First-principles data

Crystal	Case	Theory	E_vac − E_CBM [eV]
BPC2	(110) slab, approximately 11 Å in thickness, {112}-oriented in the parent tetragonal frame, indium in place of the outermost boron	HSE06@PBE	4.21